Computed values

## monoclinic hafnium oxide, Zr-for-Hf substitution next to interstitial H (Zr_{Hf}–H_{i}), M_tot = 0 μ_B at q = +1, M_tot = 1 μ_B at q = 0
DFT (r2SCAN) results
remark: one charge is never the lowest (negative U); such values missed their lab check
Franck–Condon shift dFC in charge state +1, from the geometry of charge state 0: 0.85 eV
Huang–Rhys factor for lattice relaxation after the charge-state change 0 → +1, evaluated in charge state +1: 18
effective phonon energy ħΩ in charge state +1, along the +1/0 configuration coordinate: 38 meV
effective phonon energy ħΩ in charge state 0, along the +1/0 configuration coordinate: 32 meV

## dissociation of adsorbed C2H2 into 2 adsorbed CH on Ir(111) at a B precoverage of 23.3 nm⁻², surface cell area 1.03 nm²
harmonic transition-state theory on RPBE//rev-vdW-DF2 results
remark: the surface itself rearranges; the layer rearranges into a higher form than its reference, and a lower one may exist; the saddle has no imaginary mode on a rigid slab; the search may have missed a lower arrangement of the layer
log10(kf/s⁻¹) at 200 °C: -1.3
log10(kf/s⁻¹) at 300 °C: 1.2
log10(kf/s⁻¹) at 400 °C: 3.0

## single Zn adatom on a pseudomorphic Zn overlayer one atomic layer thick on Cu(100)
transition-state theory on r2SCAN+rVV10 results
remark: not checked against measurements; the added element's arrangement is assumed; the prefactor is assumed, and may be tenfold off; only a scale, as the barrier is under 3 kT
exchange frequency per pathway with a surface atom at 250 °C: 3.7e+11 s⁻¹
exchange frequency per pathway with a surface atom at 400 °C: 6.2e+11 s⁻¹

## a-In-Zn-O (In:Zn = 1:3) containing an H_i defect, model 7 (153 atoms/cell)
HSE06 (relaxed in HSE06) results
remark: a learned potential made the glass; not checked against measurements; the RPA puts such levels lower in energy
(+1/-1) transition level below the conduction band minimum (most stable site for each charge state, hydride only for charge -1): -1.17 eV
trap depth below EC of the (+1/-1) level, with the energetically preferred site taken for each charge: -0.94 eV